A neutral zinc-site vacancy in cubic ZnSr3N in Pm-3m, no. 221 (35-atom cell) was studied in SOGGA, where its density of electronic states g(E) within roughly 0.4 eV on either side of the Fermi level equals 0.749 states/eV per atom. Within PBEsol, the (001) face of monoclinic W2Ca2N5 in C2/m, no. 12 (17.1 Å film) is found to have a surface energy γ of 0.77 J/m^2. The (100) surface of Mg6AgAl in I4/mmm (8.9 Å film) was studied in HSE06 (remark: doubtful), where its density of electronic states g(E) within roughly 0.2 eV on either side of the Fermi level equals 0.326 states/eV per atom. Within PBEsol, a neutral barium-site vacancy in orthorhombic CdCaBaSb2 in Cmc21, no. 36 (30-atom cell, from the pure elements) is found to have a ΔEf of 3.92 eV. Within r²SCAN, the (110) surface of HfZr2NbN4 in P4/mmm (9.0 Å film) is found to have a surface energy γ of 1.46 J/m^2. Within HSE06, orthorhombic Al2NP in Pmc21, no. 26 is found to have an electron band mass of 0.26 m_e. Within PBEsol, the (110) face of tetragonal Zn3RuHf4 in P4/mmm, no. 123 (9.2 Å film) is found to have a WF of 4.31 eV. A vanadium-for-tantalum substitution in hexagonal Ni3Ta in P63/mmc, no. 194 (1 in 6) was studied in PBEsol, where its substitutional energy equals 0.57 eV. hexagonal IrRu5 in P-62m, no. 189 was studied in r2SCAN+SOC, where its density of electronic states g(E) within roughly 0.2 eV on either side of the Fermi level equals 0.758 states/eV per atom. A neutral Cl vacancy in a sheet of CuC4N2H4Cl2 (26-atom cell, from the pure elements) was studied in PBEsol, where its ΔEf equals 0.99 eV. Within r2SCAN+D3(BJ), a sheet of Sn2PtS6 in C2/m (1 layer) is found to have a theoretical VBM–CBM gap of 1.74 eV. Within PET-OMAD-S (machine-learned potential), an aluminum-for-silicon substitution (next to 2 Ge and 8 W) in monoclinic ordered W5Ge0.5Si2.5 in C2, no. 5 (1 in 10) is found to have a substitutional energy of 0.47 eV. monoclinic AuPd8Fe2 in C2/m, no. 12 was studied in r²SCAN, where its density of electronic states g(E) within roughly 0.4 eV on either side of the Fermi level equals 0.664 states/eV per atom, its spin polarization near the Fermi level equals -46.90 % and its maximum spin magnetic moment on a single atom equals 3.561 μB. The (001) face of orthorhombic CoCr3 in Cmcm, no. 63 (8.0 Å film) was studied in PBEsol (remark: doubtful), where its mean NN distance equals 2.359 angstrom, its film thickness t from the outermost nuclear positions equals 5.971 angstrom and its minimum interatomic distance equals 2.303 angstrom. Within PBEsol, O substituting for N (site 2 of 4) in ZrTi2N3 in P-3m1 (1 in 24) is found to have a substitutional energy of -1.64 eV. Neutral interstitial iodine in monoclinic CoRb2I4 in P21/m, no. 11 (28-atom cell) was studied in GW (G0W0 from r2SCAN), where its theoretical width of the largest electronic gap close to EF equals 1.775 eV and its theoretical energy gap between occupied and unoccupied states equals 1.775 eV. tetragonal CrMnYSi2 in I-4m2, no. 119 was studied in r2SCAN+rVV10, where its density of electronic states g(E) within roughly 0.4 eV on either side of the Fermi level equals 0.431 states/eV per atom, its spin polarization near the Fermi level equals 7.08 % and its maximum spin magnetic moment on a single atom equals 3.447 μB. orthorhombic Cr3CAs in Cmcm, no. 63 was studied in r²SCAN (remark: not the ground state), where its density of electronic states g(E) within roughly 0.2 eV on either side of the Fermi level equals 0.623 states/eV per atom, its spin polarization near the Fermi level equals 29.35 % and its maximum spin magnetic moment on a single atom equals 1.958 μB. orthorhombic Ga3Sc4Ge in Pmm2, no. 25 was studied in LDA, where its density of electronic states g(E) within roughly 0.4 eV on either side of the Fermi level equals 0.740 states/eV per atom. C substituting for N (site 2 of 7) in YSc5AlN7 in Cm (1 in 14) was studied in r2SCAN+D3(BJ), where its net spin magnetization integrated over the cell equals 1 μB and its maximum spin magnetic moment on a single atom equals 0.464 μB. tetragonal NiTi4Ge3 in I4/mcm, no. 140 was studied in PET-OMat-S (machine-learned potential), where its cell volume per atom equals 15.2 Å3/atom. Within HSE12s, the (11-20) face of trigonal La3Te2S in P-3m1, no. 164 (8.6 Å film) (remark: doubtful: it includes the strain energy of another functional's geometry) is found to have a surface energy γ of 0.77 J/m^2. A neutral zinc-site vacancy (site 3 of 3) in rhombohedral Zn3HgCd3S7 in R3m, no. 160 (42-atom cell, from the pure elements) was studied in PBEsol (remark: doubtful), where its ΔEf equals 4.04 eV. Within PBEsol, a neutral cadmium antisite on the manganese site (6-fold site) in cubic CdMn7O12 in Im-3, no. 204 (40-atom cell, from the pure elements) is found to have a ΔEf of 2.07 eV. Within HSE06, the (101) surface of L10 VIr in P4/mmm (17.4 Å film) (remark: doubtful: it includes the strain energy of another functional's geometry) is found to have a surface energy γ of 2.04 J/m^2. A sodium-for-hafnium substitution (6-fold site) in tetragonal Hf3Si2 in P4/mbm, no. 127 (1 in 18) was studied in vdW-DF-cx, where its density of electronic states g(E) within roughly 0.4 eV on either side of the Fermi level equals 0.633 states/eV per atom. orthorhombic ordered K0.5Li0.5Br in Cmcm, no. 63 was studied in PBEsol, where its hole conductivity effective mass (directional harmonic mean) equals 1.127 m_e. Within r²SCAN, the (001) face of orthorhombic HfY2O5 in Cmcm, no. 63 (5.4 Å film) is found to have an electron affinity (EA) of 1.14 eV. Ta4Pt5Zn in P4/mmm was studied in HSE06 (remark: doubtful: it includes the strain energy of another functional's geometry), where its heat of formation equals -0.77 eV/atom. Within PBEsol+DMFT, tetragonal Mn2YSi2 in I4/mmm, no. 139 is found to have a largest screened d-shell local moment in the paramagnetic phase of 1.827 μB and a maximum instantaneous local moment of a d shell of 2.540 μB. Within PBEsol, the (11-20) face of trigonal Al2Au2MgBa in P-3m1, no. 164 (4.5 Å film) is found to have a density of electronic states g(E) within roughly 0.2 eV on either side of the Fermi level of 0.664 states/eV per atom. Within r²SCAN, the (010) face of orthorhombic Mo3GeSi5 in Imm2, no. 44 (9.6 Å film) is found to have a surface energy γ of 2.90 J/m^2.